Computed values

A Ti atom (in I3Ti; bonded to 3 I, and to 4 Rh of the surface) of reacted TiI4 (split into I3Ti (on Rh) and I (on Rh)) on clean Rh(111) surface (1.01 nm⁻² coverage) was studied in r²SCAN+rVV10 (remark: other products may be lower), where its d_min(Ti–I) equals 2.75 Å, its maximum Ti–I bond length equals 3.01 Å, its minimum adsorbate–substrate bond length d(Ti–Rh) equals 2.22 Å, its longest Ti–Rh bond length to the surface equals 3.03 Å and its height above the topmost non-hydrogen atom of the adsorbate-free surface equals 1.8 Å.